compound & space group & case & theory & electron affinity (EA) [eV] \\
\hline
Mg₂CdZnS₄(010) slab & Cm & d_slab = 4.0 Å & PBEsol & 3.4 \\
Zn₂AlNO₂(100) slab & Cmc2₁ & d_slab = 9.5 Å & PBEsol & 3.7 \\
Ba₂GeNAs(010) slab & P2₁/m & d_slab = 8.4 Å & HSE12 & 2.1 \\
Cs3AuO & P63/mmc & (10-10) surface, 20.1 Å film & r2SCAN & 1.2 \\
In₄GaAsSb₄(100) slab & I4̄m2 & d_slab = 9.0 Å & r2SCAN & 4.0 \\
In6Ga2TeSe7 & - & neutral Te-on-Ga antisite (next to 1 In, 1 Se and 2 Te) in a sheet, 32-atom cell & HISS & 4.7 \\
Ba2HoNbO6 & Fm-3m & (110) surface, 5.9 Å film & PBEsol & 3.8 \\
AlSiP3 & Pnma & (001) surface, 9.1 Å film & HSE03 & 4.8 \\
TbSeO₃Cl(010) slab & Pnma & d_slab = 7.0 Å & PBEsol & 5.0 \\
SrW2O6 & C2/m & (010) surface, 13.2 Å film & v2-sregTM & 4.5 \\
GaAl2N2P & P3m1 & (11-20) surface, 8.3 Å film & HISS & 3.5 \\
LiMnF₄(010) slab & P2₁/c & d_slab = 9.3 Å & LDA+U & 6.1 \\
SnTeS₄ & C2/m & freestanding sheet, layer number N = 1 & HSE12 & 4.8 \\
HfAs & Cmcm & (001) surface, 4.4 Å film & r2SCAN+SOC & 4.2 \\
Ba₂CaTeO₆(110) slab & Fm3̄m & d_slab = 8.9 Å & HSE06 & 2.7 \\
InAlAsSb(110) slab & Pmn2₁ & d_slab = 3.7 Å & SCAN+rVV10 & 3.6 \\
Li₂CN₂(100) slab & I4/mmm & d_slab = 7.3 Å & PBE0@PBE & 0.8 \\
ordered Hg₀.₅Zn₀.₅Te(100) slab & Pmn2₁ & d_slab = 6.6 Å & PBEsol & 3.9 \\
ordered Mg₀.₅Cd₀.₅S(010) slab & Pna2₁ & d_slab = 8.1 Å & r2SCAN & 3.5 \\
Rb₂LiCrI₆(101̄0) slab & P3̄m1 & d_slab = 13.6 Å & PBEsol & 4.0 \\
CaBiO₂I(110) slab & Cmcm & d_slab = 20.9 Å & r2SCAN & 2.2 \\
In₂S₃(101̄0) slab & R3̄c & d_slab = 5.7 Å & PBEsol+D3(BJ) & 4.4 \\
TiBr₂ & C2/m & freestanding sheet, 2 monolayers & rev-vdW-DF2 & 4.3 \\
SrAuP(100) slab & I4₁md & d_slab = 4.3 Å & SG4 & 1.6 \\
KCNS & - & (010) thin film, approximately 13 Å thick, with Te on the outermost S sites & HSE06@PBE & 1.5 \\
Pb₄SnSe₂Te₃(100) slab & Imm2 & d_slab = 8.9 Å & HSE12s & 3.7 \\
NiO2 & P63mc & sheet, 2 layers & rVV10 & 7.2 \\
TiSnPt₂Se₈ & Cm & freestanding sheet, layer number N = 1 & HSE06+D3 & 4.5 \\
Fr₂NaInF₆(110) slab & Fm3̄m & d_slab = 6.4 Å & PBEsol & 2.5 \\
MgTl₂SiSe₄(100) slab & I4̄2m & d_slab = 11.9 Å & PBEsol & 4.9 \\
KZnP & - & (112̄0) thin film, around 10 Å in thickness, indices relative to the ordered structure's axes, outermost K exchanged for Cs & HISS & 1.5 \\
Ga₅N₂P₃(100) slab & Imm2 & d_slab = 5.4 Å & PBEsol & 4.6 \\